Calculated properties

the Boltzmann equation for a metal (on r2SCAN's electron-phonon coupling, with PBEsol's spin-orbit correction) gives La2In2BiSb3 (space group Pm) (spin-orbit: if heavy) a r2SCAN electron-phonon resistivity at 300 K, SOC-corrected where applicable of 46.74 uOhm cm, a smallest principal value of the phonon-limited resistivity tensor at 300 K of 31.74 uOhm cm, a ratio of the largest to the smallest principal resistivity of 10.31, a r2SCAN electron mean free path at 300 K, including any spin-orbit correction of 7.3 nm, a τ_Drude (300 K, r2SCAN, SOC-corrected where applicable) of 9.3 fs and an electrical resistivity of a square nanowire 8 nm wide at 300 K (r2SCAN, with any SOC correction) of 57.3 uOhm cm. r2SCAN predicts that MgZrSb (space group I4/mmm, #139) has an E_form of -0.59 eV per atom. r2SCAN+rVV10 predicts that GeTe (space group Cmc21) has a net spin moment of 0.00 Bohr magnetons per atom. r2SCAN+rVV10 gives SnS (space group P213, #198) a modulus of elasticity in shear of 5 GPa and a Young's modulus of elasticity of 15 GPa. When SnS (Pnma) is measured, the shear modulus is 14.5 GPa (ultrasonic pulse echo) and the Young's modulus is 39.6 GPa (ultrasonic pulse echo). r2SCAN+rVV10 predicts that PbHfCl6 (space group C2) has a ρ of 4.15 g/cm³, an E_hull (compound itself excluded from the hull) of 13 meV atom⁻¹ and a cohesive energy per atom of 4.08 eV per atom. r2SCAN predicts that LaGaN2 (space group P212121, #19) has a modulus of elasticity in shear of 55 GPa and a Young's modulus of elasticity of 145 GPa. r2SCAN+rVV10 predicts that PaTe5 (space group Cmcm, #63) (remark: the magnetic order is undecided) has a site magnetic moment (max.) of 0.78 μ_B, a J_s of 0.00 T and a magnitude of the spin polarization at the Fermi level of 0.00 %. r2SCAN predicts that YBiGaAlO6 (space group P21, #4) has a modulus of elasticity in shear of 97 GPa and a Young's modulus of elasticity of 250 GPa.